DFT results

Ta3Lu on amorphous SiO2 by r2SCAN (remark: a learned potential made the glass) -> effective work function 3.45 eV, metal work function after separation from the dielectric 3.04 eV, ideal work of separation with unrelaxed surfaces 2.92 J m⁻²
In3Zr on amorphous HfO2 by r2SCAN (remark: a learned potential made the glass; this method failed a lab check: effective work function on HfO₂) -> effective work function 3.89 eV